Calculated properties

Crystal, Space group, System, Theory, Remark, Result
Ba₃SrSe₃Te, Immm, -, r²SCAN, -, volume 37.2 Å³ per atom
MgTa₂S₄, Pnnm, -, HSE, -, computed band gap 0.93 eV
Hf₂VPtN, P4/mmm, "neutral Hf-on-vanadium antisite defect, supercell of 30 atoms", r²SCAN, -, density of states within about 0.4 eV of the Fermi level 0.471 states/eV per atom; spin polarisation near the Fermi level -14.42 %; net spin moment of the cell 5.521 μB; largest spin moment on one atom 1.321 μB
Cu₃N, Pm3̄m, "Ir replacing Cu, 1/24 substitution", r²SCAN, -, substitution energy 1.74 eV
ordered GaSe₀.₅S₀.₅, P3̄m1, "two-dimensional structure, 1-layer-thick film", HSE06@PBE, doubtful, ionization potential 6.37 eV
β-Y₂Si₂O₇, C2/m, -, r²SCAN, -, mean distance from Y to its 6 nearest neighbours 2.272 Å
Sc₆Ga₂O, Fm3̄m, -, HSE, -, density of states within about 0.4 eV of the Fermi level 0.816 states/eV per atom
Mg₆SiO₈, Fm3̄m, "neutral O monovacancy (6-fold site), supercell of 60 atoms", HSE, -, computed widest gap near the Fermi level 3.895 eV; computed gap between filled and empty levels 3.895 eV
Sc₂Pt₃Sn, P3̄m1, -, GGA-PBEsol, -, elastic constant C33 208.7 GPa; elastic constant C44 15.47 GPa; Poisson's ratio (Hill average) 0.417; longitudinal speed of sound in a polycrystal 3.850 km/s; transverse speed of sound in a polycrystal 1.452 km/s; elastic Debye temperature 189.1 K
ordered Ba₀.₇₅Sr₀.₂₅Mg₂, P3m1, "neutral Sr-on-Ba antisite defect (next to 3 Ba, 12 Mg and 1 Sr), supercell of 36 atoms", GGA-PBEsol, -, density of states within about 0.4 eV of the Fermi level 0.811 states/eV per atom
Hf2GaN, P63/mmc, "(10-10) surface, 13.8 Å film", rev-vdW-DF2, -, density of states within about 0.2 eV of the Fermi level 0.501 states/eV per atom
WCo5, P-62m, "V substituting for W, 1 in 6", GGA-PBEsol, doubtful, substitution energy -0.41 eV
Si2GeSn, Fmm2, "(100) surface, 12.1 Å film, hydrogen-capped", HSE, -, computed smallest direct gap 1.552 eV
Pb₂O₃(112̄0) surface, R3̄, 5.8-Å-thick slab, GGA-PBEsol, -, mean distance to the nearest neighbour 2.168 Å; distance between the film's outermost nuclei 4.803 Å; shortest distance between two atoms 2.094 Å
Sn4PtS10, P-3m1, "neutral Sn vacancy (site 1 of 2), 45-atom cell, from the pure elements", r²SCAN+D3(BJ), -, formation energy 6.20 eV
CaAuInGa(100) surface, C2/m, 10.4-Å-thick slab, HSEsol+SOC, -, computed band gap 0.00 eV